Simulation summary

At the DFT (r2SCAN) level, a substitutional H impurity at the O site (H<sub>O</sub>) in tetragonal perovskite BaTiO<sub>3</sub> (at the 1b Wyckoff position with 2 Ti nearest neighbours, average distance 2.05 Å) (remark: the perfect host is probably unstable at 0 K) shows a number of singly occupied orbitals in the +1 charge state of 0.0 and a number of singly occupied orbitals in the 0 charge state of 1.